orthorhombic LaCuO₃ [Pbcm] by r2SCAN+D3(BJ) -> formation energy -2.26 eV per atom
tetragonal Zr₂PdAu₃ [P4mm], neutral interstitial B atom (Bᵢ), supercell size: 24 atoms, reference: pure elements by SevenNet-0 (machine-learned potential) -> formation energy 0.13 eV
spinel Sn3N4 [Fd-3m] by HSE06 -> theoretical band gap 1.64 eV; vs measured: band gap = 1.55 eV (γ, spinel)
Na5HCl4 [I4/mmm], neutral Na vacancy (next to 2 Cl and 4 H), 30-atom cell by PBE0 -> theoretical gap between filled and empty levels 3.485 eV, net spin moment of the cell 1 μB, largest spin moment on one atom 0.883 μB
orthorhombic Ba₃InGaSn₂ [Imm2] by r²SCAN -> density of states within about 0.4 eV of the Fermi level 0.375 states/eV per atom
ZrTi2N3 [P-3m1], Hf substituting for Zr, 1 in 8 by HSE06 -> density of states within about 0.4 eV of the Fermi level 0.303 states/eV per atom
Ti2ZnO [Cmcm], (001) surface, 10.3 Å film by HSE12s (remark: doubtful: it includes the strain energy of another functional's geometry) -> surface energy 1.36 J/m²
trigonal HgZn₂S₂Te [P3m1], Sb at the Te position (Sb_Te) (next to 4 Zn), 1 in every 8 substituted by r2SCAN+rVV10 (remark: doubtful) -> net spin moment of the cell 0.336 μB, largest spin moment on one atom 0.079 μB
monoclinic Ti₂TaW₂Mo₄ [C2/m], (100) surface, 6.4 Å thin film by GAM -> work function 4.06 eV
Mn₂ZrGe₂, (100) film, thickness ≈ 8 Å, indices referred to the ordered cell, Ti substituted for the outermost Mn by PBEsol -> magnetic moment 0.05 μB per atom
orthorhombic Rh₂Si [Pnma], (100) surface, 10.7 Å thin film by PET-OMAD-S (machine-learned potential) -> surface energy 2.50 J/m²
tetragonal Mn₂In₃ [P4/m] by PBEsol (remark: not the ground state) -> magnetic moment 1.22 μB per atom
monoclinic ordered MoP₀.₇₅As₁.₂₅ [Cm], Ge at the As position (Ge_As) (site 3 of 5), 1 in every 15 substituted by rev-vdW-DF2 -> density of states within about 0.4 eV of the Fermi level 0.347 states/eV per atom
tetragonal Ti₃WIr₂ [P4/mmm], (101) surface, 8.8 Å thin film by HSE06 -> theoretical band gap 0.00 eV
tetragonal Pd₄NiIn₅ [P4/mmm] by PET-OMat-S (machine-learned potential) -> bulk modulus 105 GPa
tetragonal TiMo₅Pt₂ [P4̄m2], W at the Ti position (W_Ti), 1 in every 4 substituted by OFR2 -> density of states within about 0.4 eV of the Fermi level 1.024 states/eV per atom
hexagonal MgZnGa [P6̄m2], Ag at the Zn position (Ag_Zn), 1 in every 12 substituted by PBEsol (remark: doubtful: the cell's symmetry or starting geometry may have kept it from a lower structure) -> substitution energy -0.21 eV
CdHgSeTe [Pmc21], P substituting for Te, 25% P by r²SCAN -> theoretical widest gap near the Fermi level 0.384 eV, theoretical gap between filled and empty levels 0.000 eV
trigonal CsTlZn₂Sb₂ [P3̄m1], neutral antisite Zn on the Sb sublattice (Zn_Sb), supercell size: 24 atoms, reference: pure elements by SCAN+rVV10 (remark: doubtful: it includes the strain energy of another functional's geometry) -> formation energy 1.94 eV
2H-NbSe₂, Ge at the Se position (Ge_Se), 1 in every 16 substituted by LDA (remark: doubtful: it includes the strain energy of another functional's geometry) -> substitution energy 2.46 eV
orthorhombic Y₃RuO₇ [C222₁] by HISS (remark: not the ground state) -> theoretical widest gap near the Fermi level 2.898 eV, theoretical gap between filled and empty levels 2.898 eV, largest spin moment on one atom 1.968 μB
CaNi2RuO6 [R3], neutral He interstitial, 40-atom cell by HSE06 -> net spin moment of the cell 24 μB, largest spin moment on one atom 1.882 μB
monoclinic BaW₂O₆ [C2/m], Cs at the Ba position (Cs_Ba), 1 in every 4 substituted by rev-vdW-DF2 (remark: doubtful: it includes the strain energy of another functional's geometry) -> substitution energy 4.28 eV
tetragonal HfZrTi₂As₂ [I4mm] by PBEsol -> density of states within about 0.4 eV of the Fermi level 0.574 states/eV per atom